1. BiNbO4 [I-4m2]: PBE (remark: doubtful) effective mass of electrons 0.51 m_e
2. rhombohedral Al4C3 [#166], +2.4% [1-100] uniaxial strain: revPBE+D3(BJ) effective mass of electrons 0.32 m_e